At the r2SCAN meta-GGA level, PbS4Sn [I422, No. 97] shows a density of 5.407 g/cm³, a mean distance to the nearest neighbour of 2.407 Å, a mean distance from Pb to its 8 nearest neighbours of 3.068 Å and a mean distance from Sn to its 8 nearest neighbours of 3.068 Å.

According to r2SCAN meta-GGA, RhPt [Pm-3m] has a density of 16.72 g/cm³, a mean distance to the nearest neighbour of 2.679 Å, a lattice constant a of 3.093 Å and a mean distance from the Pt site to its 8 nearest neighbours of 2.679 Å.

At the r2SCAN meta-GGA level, MoNb3Ni3Ru3W2 [P-1, No. 2] shows a density of 11.81 g/cm³, a mean distance to the nearest neighbour of 2.698 Å, a lattice constant a of 5.408 Å, a lattice constant b of 5.456 Å, a lattice constant c of 6.678 Å and a mean distance from Mo to its 12 nearest neighbours of 2.726 Å.

According to r2SCAN meta-GGA, LiNa5O6 [R32, No. 155] has a density of 2.518 g/cm³, a mean distance to the nearest neighbour of 1.946 Å, a lattice constant a of 6.260 Å, a lattice constant c of 12.70 Å, a mean distance from Li to its 6 nearest neighbours of 2.454 Å and a mean distance from Na to its 6 nearest neighbours of 2.333 Å.

At the DFT (PBEsol) level, CsH4LiN2 [Pm, No. 6] shows a density of 2.684 g/cm³, a mean distance to the nearest neighbour of 1.393 Å, a lattice constant a of 5.300 Å, a lattice constant b of 3.624 Å, a lattice constant c of 5.818 Å and a β of the conventional cell of 107.8 °.

At the DFT (PBEsol) level, Ca2CuPtN [P4/mmm] shows a density of 6.810 g/cm³, a mean distance to the nearest neighbour of 2.308 Å, a lattice constant a of 4.859 Å, a lattice constant c of 3.643 Å and a mean distance from the Cu site to its 2 nearest neighbours of 1.822 Å.

According to r2SCAN meta-GGA, Te2Ti [Fd-3m, No. 227] has a density of 5.887 g/cm³, a mean distance to the nearest neighbour of 2.781 Å, a lattice constant a of 11.10 Å and a mean distance from the Te site to its 3 nearest neighbours of 2.781 Å. In experiments on Te2Ti (CdI2 type, P-3m1), the density is 6.26 g/cm³ (X-ray diffraction).

At the HSE06 hybrid DFT level, Ga4NbNi4Ta3 [P-43m, No. 215] shows a density of 10.33 g/cm³, a mean distance to the nearest neighbour of 2.466 Å, a lattice constant a of 5.696 Å, a mean distance from Ta to its 4 nearest neighbours of 2.466 Å and a mean distance from Nb to its 4 nearest neighbours of 2.467 Å.

At the r2SCAN meta-GGA level, AlGa3P3Sb [Amm2, No. 38] shows a density of 4.193 g/cm³, a mean distance to the nearest neighbour of 2.398 Å, a lattice constant a of 3.975 Å, a lattice constant b of 7.968 Å, a lattice constant c of 11.27 Å and a mean distance from the P site to its 4 nearest neighbours of 2.402 Å.

According to r2SCAN meta-GGA, Ba4BiOP [I4mm, No. 107] has a density of 5.427 g/cm³, a mean distance to the nearest neighbour of 2.904 Å, a lattice constant a of 5.179 Å, a lattice constant c of 18.37 Å and a mean distance from the P site to its 9 nearest neighbours of 3.542 Å.

At the r2SCAN meta-GGA level, In2O3 [C2/m, No. 12] shows a density of 6.986 g/cm³, a mean distance to the nearest neighbour of 2.087 Å, a lattice constant b of 3.305 Å, a lattice constant c of 6.865 Å, a β of the conventional cell of 106.3 ° and a mean distance from the In site to its first shell of neighbours of 2.160 Å. Experimentally, In2O3 (D5_3, Ia-3) has a density of 7.179 g/cm³.

According to HSE06+D3, Be4Te3S [Pm] has a density of 4.310 g/cm³, a mean distance to the nearest neighbour of 2.270 Å, a lattice constant a of 6.571 Å, a lattice constant b of 3.813 Å, a lattice constant c of 7.246 Å and a β of the conventional cell of 106.9 °.